LaY3Ge2Mo2O16 (C2, #5)
functional: SOGGA11-X
theoretical band gap: 5.84 eV